Simulation summary

the radium nitride RaN2 (space group C2/c, no. 15) was studied in r²SCAN, where its density of states within about 0.4 eV of the Fermi level equals 0.582 states/eV per atom. Within WC, intermetallic Ti2MgZnGa2 (space group P-6m2, no. 187) (superlattice period 1 + 1) is found to have a density of states within about 0.4 eV of the Fermi level of 0.586 states/eV per atom. Within r²SCAN, the lanthanum aluminum iron oxide La2AlFeO6 (space group R-3m, no. 166) (superlattice period 2 + 2) is found to have a density of states within about 0.4 eV of the Fermi level of 0.214 states/eV per atom, a spin polarisation near the Fermi level of -40.95 % and a largest spin moment on one atom of 3.354 μB. Within optB88-vdW, the zirconium copper phosphide Zr2CuP2 (space group P6_3/mmc, no. 194) is found to have a density of states within about 0.4 eV of the Fermi level of 0.448 states/eV per atom. Within HSE, the barium zirconium arsenide BaZrAs2 (space group P6_3/mmc, no. 194) is found to have a density of states within about 0.4 eV of the Fermi level of 0.125 states/eV per atom. ZnCdSb2P2 (space group Pm) (2 + 2 superlattice) was studied in DFT-LDA, where its density of states within about 0.4 eV of the Fermi level equals 0.329 states/eV per atom. Ta2WFe (space group P4/mmm) was studied in HSE, where its density of states within about 0.4 eV of the Fermi level equals 0.550 states/eV per atom, its spin polarisation near the Fermi level equals 19.08 % and its largest spin moment on one atom equals 2.348 μB. the copper tin antimonide Cu2SnSb (space group P-6m2, no. 187) was studied in r²SCAN, where its density of states within about 0.4 eV of the Fermi level equals 0.355 states/eV per atom. S1 Ta1 Te3 Zr1 (space group P3m1, no. 156) was studied in r²SCAN, where its density of states within about 0.4 eV of the Fermi level equals 0.422 states/eV per atom. Mo1 S2 Te2 Ti1 (space group P3m1, no. 156) was studied in rVV10, where its density of states within about 0.4 eV of the Fermi level equals 0.470 states/eV per atom. SrAuSi (space group P-6m2) was studied in r²SCAN, where its density of states within about 0.4 eV of the Fermi level equals 0.498 states/eV per atom. Within GGA-PBEsol, HfIrSi (space group Pnma) is found to have a density of states within about 0.4 eV of the Fermi level of 0.505 states/eV per atom.